Simulation summary

HSE06 hybrid DFT gives Fe substituting for Y (FeY) in cubic yttrium oxide (Ia-3, No. 206) (charge +1, spin 2, on the Y site with 6 O at a mean 2.28 Å, about Ci symmetry, nucleus: Fe with 6 O at 1.94 to 2.26 Å, part of the defect and with the most spin) (remark: transition-metal guests' couplings missed their lab check; the orbital term is left out, and may be large) a ⁵⁷Fe isotropic HFC constant of -12.7 MHz and an iron-57 axial hyperfine constant (A∥ − A<sub>iso</sub>)/2 of 2.71 MHz.

r2SCAN on HSE06 geometries predicts that interstitial Fe (Fe<sub>i</sub>) in diamond-cubic germanium (Fd-3m, No. 227) (at the measured lattice, charge +1, spin 3/2, about C3v symmetry, nucleus: Fe with 10 Ge at 2.52 to 2.92 Å, part of the defect and with the most spin) (remark: transition-metal guests' couplings missed their lab check; the orbital term is left out, and may be large) has a ⁵⁷Fe isotropic HFC constant of -8.93 MHz and an iron-57 axial hyperfine constant (A∥ − A<sub>iso</sub>)/2 of 1.57 MHz.